Simulation summary

According to PET-OMat-S (machine-learned potential), trigonal VNbC (space group No. 156) has a bulk modulus B_0 of 205 GPa.
At the PET-OMat-S (machine-learned potential) level, monoclinic In2Ga2P3Bi (space group No. 8) shows a bulk modulus B_0 of 52 GPa.